Simulation summary

According to DFT-PBEsol, the band of the Si-Cl stretch of Cl bonded to Si (one mode per cell) at the reacting site before the step Cl* + H* → HCl(g) (with one atom from each of two neighbouring top atoms that aren't dimerised (SiH-Cl and GeH-H); each site atom also has an outer H) on otherwise H-terminated Si(001)-2×1 (cell area 2.4 nm²) has a harmonic vibrational frequency of 521 1/cm. According to DFT-PBEsol, the band of the Si-O stretch of O bonded to Hf and Si (mixed with the Hf-O stretch of O bonded to Hf and Si; one mode per cell) at the reacting site after the step O-HfCl3* + H2Se → O-HfCl2(SeH)* + HCl (earlier: HfCl4 binds at O-H and loses Cl as HCl) on hydroxylated α-cristobalite SiO2(101) (single silanols, 4.9 OH/nm²) (cell area 1.6 nm²) (remark: such values missed their lab check in r2SCAN+rVV10; the product may have lower forms) has a harmonic vibrational frequency of 1006 1/cm. At the RPBE at r2SCAN's lattice level, the carbon-yttrium pair (C_{O}–Y_{Hf}) in polar orthorhombic hafnia (No. 29) (charge 0, at a 4-fold site of O, C1 symmetry, local vibrational mode: the only one, mainly a stretch of O-C) (remark: its lab check passed, but had no case like this) shows a harmonic frequency of 883 1/cm. At the rev-vdW-DF2 level, the band of the Mo-Cl stretch of Cl bonded to Mo (mixed with the In-O stretch of OH bonded to Ga and In; one mode per cell) at the reacting site before the step O-H* + O-MoO2Cl* → (O)2MoO2* + HCl (earlier: MoO2Cl2 binds at O-H and loses Cl as HCl) on a-InGaZnO4 (6.9 OH/nm²) (cell area 1.2 nm²) (remark: such values missed their lab check in r2SCAN+rVV10; one small patch, and a learned potential made the glass; less sure, as it couples to atoms that were held) shows a harmonic vibrational frequency of 385 1/cm.